crystal; case; functional; remark; oxygen-17 quadrupole coupling constant (QCC) [MHz]; Voronoi spin population of the atom [electrons]
low quartz (O2Si); Ga–H complex (Ga_Si–H_i), charge +1, spin 1/2, about C1 symmetry, nucleus: O with 2 Si at 1.59 to 1.64 Å, 2.53 Å from the atom with the most spin; r2SCAN on HSE06 geometries; HSE06, which gave the structure, may spread the hole too far; -4.28; 0.098